Simulation summary

- Ni1 O8 Pt1 Ru2 [Immm], keeping the Ru2PdPtO8 lattice: PBEsol (remark: doubtful) total magnetic moment per atom 0.12 μB per atom
- Rh3CuNi4 [P4/mmm], on the lattice of Rh3CuAl4: PBEsol total magnetic moment per atom 0.19 μB per atom